Simulation summary

According to DFT-r2SCAN, V_O–S complex near the a-Al2O3/a-InGaZnO4 interface (0.6 Å deep in a-Al2O3, measured from interface 1) (remark: one site in one model; a metastable level in HSE06; includes a wider rearrangement of the stack; the same calculation in HSE06 missed its lab check) has a transition level above valence band of amorphous InGaZnO4 (+1/0) of 0.76 eV.